Simulation summary

Task: estimate the SG4 result for orthorhombic BaPtInSn$_{2}$ in Imm2, #44 (ε$_{biax}$ = +1.6% in the (001) plane).
Answer: DOS within ~0.2 eV of E$_{F}$ 0.409 states/eV per atom, E(ε) − E(0) 3.645 meV per atom and mean in-plane stress (negative in compression) 1.415 GPa

Task: estimate the DFT-HSE06 result for hexagonal HfPt$_{2}$Ga in P6$_{3}$/mmc, #194 (lattice parameters set to TiPt$_{2}$Ga values).
Answer: DOS within ~0.2 eV of E$_{F}$ 0.308 states/eV per atom

Q: What does rev-vdW-DF2 give for Nb2H in C2/m?
A: The DOS within ~0.2 eV of E$_{F}$ is 0.583 states/eV per atom and the average electron speed at the Fermi level is 4.873 10⁵ m/s.

Task: estimate the DFT-PBEsol result for cubic NbC (+0.75% [111] uniaxial strain).
Answer: DOS within ~0.2 eV of E$_{F}$ 0.361 states/eV per atom, average electron speed at the Fermi level 8.134 10⁵ m/s, E(ε) − E(0) 0.792 meV per atom and uniaxial stress σ (positive in tension) 3.222 GPa

Q: What does DFT-PBEsol give for trigonal Sc$_{6}$O in P$\bar{3}$1m, #162?
A: The DOS within ~0.2 eV of E$_{F}$ is 1.476 states/eV per atom.

Q: What does DFT-r2SCAN give for Cd3In in Pm-3m?
A: The DOS within ~0.2 eV of E$_{F}$ is 0.314 states/eV per atom, the average electron speed at the Fermi level is 14.25 10⁵ m/s, the orientationally averaged unscreened plasma frequency is 9.536 eV and the directionally averaged resistivity–mean free path product is 8.539 10⁻¹⁶ Ω m².

Task: estimate the r2SCAN+rVV10 result for hexagonal YAgAs in P6$_{3}$/mmc, #194 (lattice parameters set to YPdAs values).
Answer: DOS within ~0.2 eV of E$_{F}$ 0.565 states/eV per atom

Q: What does WC give for Al3Si in Pm-3m (remark: doubtful)?
A: The DOS within ~0.2 eV of E$_{F}$ is 0.434 states/eV per atom and the average electron speed at the Fermi level is 9.981 10⁵ m/s.

Q: What does WC give for monoclinic Cu$_{2}$ZnSnSe$_{3}$Te in Cm, #8?
A: The DOS within ~0.2 eV of E$_{F}$ is 0.090 states/eV per atom.

Q: What does DFT-PBEsol give for tetragonal Tl$_{4}$H$_{3}$F in I4/mmm, #139?
A: The DOS within ~0.2 eV of E$_{F}$ is 0.221 states/eV per atom.

Q: What does r2SCAN+rVV10 give for orthorhombic VCrB$_{2}$ in Amm2, #38 (pressurized to 5 GPa)?
A: The DOS within ~0.2 eV of E$_{F}$ is 0.507 states/eV per atom and the average electron speed at the Fermi level is 3.751 10⁵ m/s.

Task: estimate the r2SCAN+rVV10 result for tetragonal YCoAl$_{5}$ in P4/mmm, #123 (+3% [100] uniaxial strain).
Answer: DOS within ~0.2 eV of E$_{F}$ 0.263 states/eV per atom, E(ε) − E(0) 9.142 meV per atom and uniaxial stress σ (positive in tension) 5.789 GPa